* TiI4/Al3Ti(110) (Al termination, C2H5 precoverage 5.7 nm⁻²), 1.4 nm² of surface per periodic cell: RPBE//rev-vdW-DF2 (remark: the same calculation in rev-vdW-DF2 missed its lab check on clean surfaces; it binds differently on the clean surface) weakening of adsorption relative to the clean surface (positive if weaker) 1.35 eV
* amorphous InZnO_x (In/Zn = 1/5), O atom (neighbours Zn at 1.90 Å (which has 4 O), Zn at 1.95 Å (4 O), In at 2.06 Å (5 O); 2.81 Å from the defect) at an O vacancy holding two H (charge 0; as two H on metals; the missing O was bonded to 4 Zn; nearest metals Zn at 1.9 Å, Zn at 1.9 Å, Zn at 2.3 Å, Zn at 2.4 Å and Zn at 3.1 Å): r2SCAN ΔSCF (remark: not checked against measurements; a learned potential made the glass) O 1s core-level binding energy shift relative to the O average in the defect-free film -0.67 eV
* HfN (Fm-3m), W on Hf's site at the coherent twin boundary through the cations on (111): RPBE on r2SCAN geometries (remark: not checked against measurements; the reference site may not be converged) segregation energy at the site closest to the fault plane (negative = bound) 0.193 eV, ΔE_seg (most favorable site near the fault, negative = segregation favored) 0.014 eV
* amorphous GaZnO_x (Ga/Zn = 1/1), O atom (bonded to 2 Ga and 1 Zn at 1.85 to 1.96 Å), sample 4, generated by quenching, no defect introduced: r2SCAN (remark: such values missed their lab check; a learned potential made the glass) ¹⁷O C_Q 5.80 MHz, η (EFG) 0.68
* amorphous In-Ga oxide (In:Ga = 2:1), O atom (bonded to 3 In and 1 Ga; 3.85 Å from the defect) at an O vacancy holding two H (charge +2; as one H on metal and a hydroxyl; the missing O was bonded to 1 In and 2 Ga; nearest metals Ga at 1.8 Å, Ga at 2.0 Å, In at 2.6 Å, In at 3.3 Å and In at 3.3 Å): HSE06 on r2SCAN geometries (remark: such values missed their lab check; a learned potential made the glass; includes a lasting rearrangement of the glass; the sign means little, as η is near 1) ¹⁷O C_Q 2.67 MHz
* bare Re(0001) substrate, ordered monolayer of the carboxylic acid C5H10O2 (R-COOH → RCOO* + ½ H2, R = butyl): rev-vdW-DF2 (remark: not checked against measurements; a small difference, which magnifies errors) reaction energy ΔE_r per molecule inserted into the monolayer (from 3.81 to 4.36 molecules/nm², negative if downhill) -2.2 eV, reaction energy ΔE_r per molecule inserted into the monolayer (from 4.36 to 5.08 molecules/nm², negative if downhill) -1.4 eV
* near-interfacial V_O center in the SiO2 (amorphous)/β-Ga2O3(-201) stack, 1.7 Å from interface 2 on the β-Ga2O3 side, 3-fold Ga-coordinated site: TASK (remark: one site in one model; a nearby site is lower; a lower state of another sort isn't counted; includes a wider rearrangement of the stack; not converged with the cell's size; the same calculation in HSE06 missed its lab check) effective correlation energy U for defect charge q = +1 0.50 eV
* untwisted (0°) bilayer GaS under in-plane interlayer translation from AbbA BccB to AbbA CaaC, biaxially strained by -4%, stacking written from the bottom layer up, anion sites capitalized: optB86b-vdW (remark: not checked against measurements; this method probably binds layers somewhat too strongly) interlayer E_bind 19.81 meV/Å^2, sliding energy barrier 10.83 meV per unit cell, sliding energy barrier per unit area 1.051 meV/Å^2
* reaction AlH(CH3)2* → Al(CH3)2* + H* on Al-terminated RuAl(100) precovered with 2.5 Me-amd per nm², 1.61 nm² cell, Me-amd: N,N'-dimethylacetamidinate: RPBE//rev-vdW-DF2 (remark: this method puts whole depositions too far uphill) Δ_rE for separately adsorbed species 0.67 eV
* Ni adatom on Pd(100): transition-state theory on RPBE with PBEsol's prefactor (remark: the same calculation in r2SCAN+rVV10 missed its lab check on barriers; the slab's magnetism may be an artefact) k_hop per path along the easiest direction (T = 25 °C) 0.043 s⁻¹, k_hop per path along the easiest direction (T = 100 °C) 27 s⁻¹, k_hop per path along the easiest direction (T = 250 °C) 43000 s⁻¹, k_hop per path along the easiest direction (T = 400 °C) 2.5e+06 s⁻¹
* an interstitial O2 molecule in amorphous In-Ga oxide (In:Ga = 1:5), Fermi level at the conduction band minimum, against O2 gas: r2SCAN (remark: a learned potential made the glass; not checked against measurements, and a related check on crystals missed; without dispersion) standard deviation of the formation energy across sites adjacent to voids in charge state 0 0.29 eV, standard deviation of the formation energy across sites adjacent to voids in charge state -1 0.32 eV, standard deviation of the formation energy across sites adjacent to voids in charge state -2 0.35 eV
* hydroxylated wurtzite ZnO(0001), with 5.6 bridging OH per nm², reaction OH* + NH3 → NH2* + H2O (surface group's replacement), 1.08 nm² cell: ωB97M-V//r2SCAN+rVV10 (remark: not checked against measurements; the polar slab has an unscreened field; the product isn't quite the equation's) E_a from the adsorbed state 0.47 eV, apparent barrier referenced to separated reactants -0.57 eV, reverse reaction barrier relative to the adsorbed product state 0.02 eV, overall energy barrier including desorption (largest rise from any state to a later one) 1.44 eV